| Formula | Symmetry | System | Method | Remark | Result |
|---|---|---|---|---|---|
| alpha-Ga2O3 | R-3c | P on O's site, charge +5, P relaxed off the site, like an interstitial beside a vacancy, no free-carrier scattering, 1e20 defects/cm³, averaged over directions | r2SCAN + T-matrix and Boltzmann transport | this method missed its lab check on dopants that give free carriers; the defect's scattering is probably a little low | κ$_L$ (300 K, boundary MFP 20 nm) 4.34 W/m-K; κ$_L$ (300 K, boundary MFP 100 nm) 5.84 W/m-K; κ$_L$ (300 K, boundary MFP 1000 nm) 8.15 W/m-K |
| PtAl2 | Fm-3m | Na migration by the vacancy mechanism, on Al's site, paired with a vacancy of Al | RPBE on r2SCAN geometries | the same calculation in r2SCAN missed its lab check | activation energy for diffusion with a frozen-in vacancy concentration 0.52 eV |
| amorphous ZrO$_2$ on an amorphous Al$_2$O$_3$ substrate | - | interstitial H (charge -1; 3.1 Å into the amorphous Al2O3 from the interface; nearest its centre are H at 0.0 Å, Al at 1.6 Å and O at 2.5 Å) in a stack | PBEsol on HSE06 geometries | atoms' shifts narrowly missed their lab check; one small model of the interface; includes a wider rearrangement of the stack | defect-induced Al 2p core-level binding-energy shift without final-state effects, for an individual atom 1.6 Å from the defect centre -0.72 eV; initial-state O 1s core-level shift (CLS) in binding energy due to the defect for a single atom at 2.5 Å from its centre (lower in value of 2 inequivalent sites there) -0.32 eV; defect-induced chemical shift of the oxygen 1s binding energy (initial state, one atom, higher-valued of 2 environments at 2.5 Å from the defect centre) -0.20 eV; defect-induced chemical shift of the oxygen 1s binding energy (initial state, one atom, 3rd highest value among 3 environments at 2.6 Å from the defect centre) -0.62 eV; initial-state ΔBE(O 1s) due to the defect (single atom, 2nd highest ΔBE of 3 site types 2.6 Å from defect center) -0.28 eV; defect-induced initial-state O 1s binding-energy shift for one atom 2.6 Å from the defect center (highest value among 3 site types at that distance) 0.11 eV |
| amorphous ternary oxide containing gallium and zinc in a mole ratio of 2 to 1 | - | Ga atom (with a share of the trapped electrons; neighbours O at 1.87, 1.95 and 2.01 Å; nearest metal Zn at 2.49 Å; 1.68 Å from the defect) at an O vacancy (charge 0; the missing O was bonded to 2 Ga and 1 Zn; nearest metals Zn at 1.6 Å, Ga at 1.7 Å, Ga at 2.4 Å, Ga at 3.1 Å and Ga at 3.2 Å) | HSE06 ΔSCF on r2SCAN geometries | not checked against measurements; a learned potential made the glass | core-electron binding energy shift ΔCEBE of Ga 2p from the Ga mean in the defect-free film -0.64 eV |
| reaction Ru(CH2CHCHCH2)(PhEt)* → Ru(CH2CHCHCH2)* + PhEt* on Ru(10-15) precovered with 5.9 CO per nm² | - | 1.69 nm² cell, PhEt: ethylbenzene | harmonic transition-state theory on RPBE//rev-vdW-DF2 | an adsorbed state may be short-lived; the saddle is mainly another motion than the bond's breaking; may be too fast, as any rise to the separated fragments isn't counted | log10 of the forward rate constant in s⁻¹ at 200 °C 10.5; log10 of the forward rate constant in s⁻¹ at 300 °C 10.7; log10 of the forward rate constant in s⁻¹ at 400 °C 10.9 |
| adsorbed CHCHCHCHCCH on W(110) | - | - | r2SCAN+rVV10//rev-vdW-DF2 | the same calculation in rev-vdW-DF2 missed its lab check | formation energy referenced to gas-phase CH$_4$ and H$_2$ 3.48 eV |
| tetragonal germanium dioxide | - | vanadium dopant on a germanium site, charge 0, spin 1/2, about D2h symmetry, nucleus: O with 2 Ge at 1.88 Å and 1 V at 1.92 Å, 1.92 Å from the atom with the most spin, mean of 2 alike | r2SCAN on HSE06 geometries | - | C$_Q$(¹⁷O) 5.90 MHz; net spin within the atom's Voronoi cell -0.016 electrons |
| alpha-quartz silica | - | phosphorus dopant on a silicon site paired with a tin dopant on a silicon site (P$_{Si}$–Sn$_{Si}$), spin state with total moment 1 μB for defect charge 0 and 0 μB for defect charge -1, metastable form of the defect at charge 0 | r2SCAN + one-dimensional multiphonon theory with HSE06 coupling | one vibration describes it poorly; such values missed their lab check badly, and real capture can be far faster | direct MPE electron capture cross section at 300 K (initial charge 0) 8.4e-16 cm² |